First-principles data

Compound & Symmetry & Functional & Calculated band gap [eV] \\
\hline
BaSeF & C2/m & HSE06 hybrid DFT & 2.94 \\